## single O atom inserted into amorphous Ru72B28, one simulation cell, energetically preferred site, four Ru atoms at 2.02, 2.06, 2.08 and 2.24 Å, ZPE neglected
r2SCAN meta-GGA results
remark: not checked against measurements; a most stable site has a host atom moved to another place, and a lower one may have been missed; a learned potential made the glass
solution energy per atom at the energetically most favourable site, relative to spin-triplet O2(g): -0.97 eV

## 4H-SiC (space group P63mc), S on C's site next to interstitial C, on the quasi-cubic site of C, net spin 1 μB at charge +3 and 0 μB at charge +2, in a metastable form at charge +2
DD-r2SCAN results
remark: the pair isn't bound at some charges; such barriers missed their lab check, and real ones can be far lower
classical hole capture barrier at charge +2 from the configuration coordinate diagram: 0.00 eV
activation barrier for capture of a hole at charge +2, Marcus model: 0.00 eV

## a single Pb adatom on Cu(100)
transition-state theory on PBEsol with r2SCAN+rVV10's prefactor results
remark: the same calculation in r2SCAN+rVV10 missed its lab check on barriers
single-path hopping rate in the most favorable direction at 25 °C: 790000 s⁻¹
single-path hopping rate in the most favorable direction at 100 °C: 1.4e+07 s⁻¹
single-path hopping rate in the most favorable direction at 250 °C: 3.9e+08 s⁻¹
single-path hopping rate in the most favorable direction at 400 °C: 2.4e+09 s⁻¹

## gaseous SiMe2(iBu), name: isobutyldimethylsilicon
G0W0@ωB97X-D3(BJ)//ωB97X-D3(BJ) results
remark: not checked against measurements
ionization energy of occupied level 13, counted from the highest, degenerate levels grouped: 15.1 eV
ionization energy of occupied level 14, counted from the highest, degenerate levels grouped: 15.5 eV
ionization energy of occupied level 15, counted from the highest, degenerate levels grouped: 16.0 eV
ionization energy of occupied level 16, counted from the highest, degenerate levels grouped: 18.7 eV
ionization energy of occupied level 17, counted from the highest, degenerate levels grouped: 21.9 eV
ionization energy of occupied level 18, counted from the highest, degenerate levels grouped: 22.2 eV

## Mo(110)-(2×1)-O with O in threefold hollows at half-monolayer coverage, band of the antisymmetric deformation of CH3 bonded to Si (mixed with the antisymmetric deformation of CH3 bonded to N; umbrella of CH3 bonded to N; 7 modes per cell) at the reacting site after the step SiMe3(NMe2) → SiMe3* + NMe2*, 1.1 nm² surface cell
DFT (PBEsol) results
remark: not checked against measurements; the product may have lower forms
infrared intensity per cell for polarization perpendicular to the surface: 7.9 km/mol

## 2H-WS2 (P63/mmc) with Se on 2.08% of the S sites (7.7×10²⁰ cm⁻³), bulk layered crystal, periodic array of neutral dopants, at the undoped r2SCAN+rVV10 lattice, no spin-orbit coupling
LAK on r2SCAN+rVV10 geometries results
remark: not checked against measurements
number of free charge carriers in the host bands per impurity atom: 0.00

## bare Ti(0001) substrate, ordered monolayer of the thiol C18H38S (R-SH → RS* + ½ H2, R = octadecyl), 1-molecule cell, 4.49 molecules/nm²
r2SCAN+rVV10 on rev-vdW-DF2 geometries results
remark: not checked against measurements; r2SCAN+rVV10's magnetism here may be an artefact
bare-surface work function Φ_0: 4.62 eV

## O vacancy near the interface of HfO2/SiO2 on Si(001) (model 2), 3.1 Å deep in a-HfO2, measured from interface 3, the 2nd SiO2/HfO2 interface, 3-fold Hf-coordinated site
HSE06 hybrid DFT results
remark: one site in one model; not converged with the cell's size; this method missed its lab check
Fermi energy relative to the Si VBM at which charge states +1 and 0 are equally stable: 1.08 eV
trap depth below the Si conduction band, +1/0 transition: 0.04 eV
ε(+1/0) − E_VBM, a-HfO2: 4.05 eV
depth of the (+1/0) defect level below the conduction band edge of amorphous HfO2: 1.50 eV
ε(+1/0) − E_VBM, a-SiO2: 4.67 eV
depth of the (+1/0) defect level below the conduction band edge of amorphous SiO2: 2.80 eV

## aqueous deprotonation with ligand loss [Ga(CH3N5)2(OH)2(H2O)2]⁺ → [Ga(CH2N5)(CH3N5)(OH)2(H2O)] + H2O + H⁺, ligand, in any protonation state: 5-aminotetrazolate
ωB97M-V/SMD//B3LYP-D4 with 12 explicit outer waters results
remark: this method missed its lab check; the method's mean absolute error on like measurements is 1.6 log units; a structure keeps a stray imaginary mode
acid dissociation exponent at 25 °C: 4.9
ΔG° of reaction at 25 °C: 27.8 kJ/mol

## MoSi2(10-11) surface reaction SiH3CH3* → SiH2CH3* + H* (hexagonal crystal structure, Si-terminated slab)
r2SCAN+rVV10//rev-vdW-DF2 results
remark: not checked against measurements
ΔE of reaction with adsorbates at infinite separation: -1.26 eV

## ZrB2 (space group #191), Cl interstitial migration, parallel to [001] (fastest direction), Cl2 pressure of 1 bar, dilute-solution approximation, ignoring compound precipitation
RPBE + harmonic transition-state theory on rescaled r2SCAN geometries and vibrations results
remark: not checked against measurements
base-10 logarithm of the permeability in atoms per meter per second at 100 °C: -146.8
base-10 logarithm of the permeability in atoms per meter per second at 400 °C: -73.5
base-10 logarithm of the permeability in atoms per meter per second at 800 °C: -39.5

## RuTi (space group #221), In atom occupying a Ti lattice site
optB86b-vdW on r2SCAN geometries results
remark: not checked against measurements
dissolution energy of In with elemental bulk In and Ti as reference states: 1.32 eV

## O vacancy near the interface of SiO2 on Si3N4 (model 2), d = 2.2 Å from interface 1 into a-SiO2, local coordination 2 × Si
HSE06 hybrid DFT results
remark: one site in one model; a metastable level; this method missed its lab check
vertical charge transition level above the VBM of amorphous Si3N4 (charge +2 → +1): 2.70 eV
reorganization energy in the final charge state, q = +2 → +1: 2.29 eV
ΔQ between the relaxed geometries of charge states +2 and +1: 3.9 amu^½ Å

## wurtzite AlN (space group P63mc), Ca on Al's site next to Mg on Al's site, charge +1, spin 3/2, about Cs symmetry, nucleus: Al with 4 N at 1.86 to 1.91 Å, 3.91 Å from the atom with the most spin, mean of 2 alike
HSE06 hybrid DFT results
remark: a state with opposed spins is lower; the ground state is unsure
aluminum-27 nuclear quadrupole coupling eQV_zz/h: 6.72 MHz
η_EFG: 0.57
Voronoi spin population of the atom: -0.005 electrons
l = 0 projected spin population in the atom's PAW sphere: -0.003 electrons
PAW-sphere p spin population of the atom: -0.006 electrons
d-orbital spin population in the atom's PAW sphere: 0.003 electrons

## P3̅m1 HfS2 with Ta at 1.7×10²¹ cm⁻³ on 11.1% of Hf sites, bulk layered compound, periodic impurities in the neutral charge state, lattice vectors from r2SCAN+rVV10 before doping, SOC off
HSE06 on r2SCAN+rVV10 geometries results
remark: not checked against measurements; its carriers are neither clearly free nor bound
computed mean energy of the majority-spin Ta d level in the gap above the valence band edge: 1.45 eV
computed bottom of the majority-spin Ta d level in the gap, above the valence band edge: 1.43 eV
computed upper edge of the majority-spin tantalum d level in the band gap above the valence-band maximum: 1.47 eV
fractional occupation of the majority-spin Ta d level within the gap: 80 %
Ta contribution to the Ta d level within the band gap, majority-spin channel: 44 %

## gaseous Mo(NMe2)2, name: bis(dimethylamido)molybdenum
CCSD(T)//ωB97X-D3(BJ) results
remark: not checked against measurements; spin-contaminated
vertical ionization energy: 6.54 eV

## gas-phase dissociative electron attachment e⁻ + SbH(iPr)2 → Sb(iPr)2⁻ + H
B2GP-PLYP-D3(BJ)//ωB97X-D3(BJ) results
remark: not checked against measurements
thermochemical threshold at 0 K: 1.71 eV

## adsorbate-free Co(0001), reaction F* + SiF3* → SiF4 (ligand's removal by a reducing agent's fragment; following SiF4 → SiF3* + F*; the grafted Si is bonded to one Co of the surface), 0.84 nm² supercell
r2SCAN+rVV10 results
Bader charge of the reacting Si atom at the transition state: 2.82 e
Bader charge of the reacting F atom at the transition state: -0.84 e

## amorphous Ga-Zn-O with Ga:Zn = 1:2, Zn atom (bonded to 4 O; 2.59 Å from the defect) at interstitial H (charge -1; as H on metal; nearest metals Zn at 1.7 Å, Zn at 1.7 Å, Zn at 2.6 Å, Ga at 2.7 Å and Zn at 2.7 Å)
r2SCAN meta-GGA results
remark: such values missed their lab check; a learned potential made the glass; usually not the lowest form at this charge; the sign means little, as η is near 1
⁶⁷Zn C_Q: -23.0 MHz
quadrupolar asymmetry: 0.99

## HfC (space group #225), cleavage along the (110) plane, cleaved between atomic layers 1.64 Å apart, each surface terminated by both Hf and C
r2SCAN meta-GGA results
remark: not checked against measurements
Griffith work of fracture after relaxation in a 1×1 in-plane cell (both fracture surfaces together): 7.76 J/m²
unrelaxed work of separation (both surfaces combined): 8.42 J/m²
σ_max of the rigid traction–separation curve: 50.6 GPa
crack opening at the maximum of the traction–separation curve: 0.6 Å
ideal work of separation per severed bond (no relaxation): 2.00 eV

## Ga2O3 (amorphous), O atom (bonded to 3 Ga; 2.96 Å from the defect) at an O vacancy (charge 0; the missing O was bonded to 4 Ga; nearest metals Ga at 1.2 Å, Ga at 1.7 Å, Ga at 2.2 Å, Ga at 2.5 Å and Ga at 3.5 Å)
LAK on r2SCAN geometries results
remark: such values missed their lab check; a learned potential made the glass
electric quadrupole coupling constant C_Q of the O-17 nucleus: 4.20 MHz

## InP, P-on-In antisite defect adjacent to a Cd atom occupying an In lattice site, charge -1, atom: P with 3 P at 2.21 to 2.26 Å, part of the defect
r2SCAN meta-GGA results
ground-state q_Bader(P): -0.02 e
Δq_Bader(P) relative to the pristine bulk: 0.80 e

## clean (0001) face of α-phase Al2O3, band of the rock of CH3 bonded to Si (mixed with the antisymmetric Si-C stretch of CH3 bonded to Si; the 3rd highest in wavenumber of 4 such; one mode per cell) at the reacting site after the step SiMe3Cl → SiMe3* + Cl*, 1.4 nm² surface cell
DFT (PBEsol) results
remark: not checked against measurements; other bonds also changed, which the equation doesn't show; the product may have lower forms; rough, from few k-points
in-plane IR intensity per cell (x + y): 160 km/mol

## the reaction MoOBr3* → MoOBr2* + Br* on Si-terminated Mo5Si3(110)
RPBE//rev-vdW-DF2 results
remark: the barrier may be too low, as DFT didn't follow the whole path
E_TS − E_IS, with the adsorbed reactant as initial state: 0.22 eV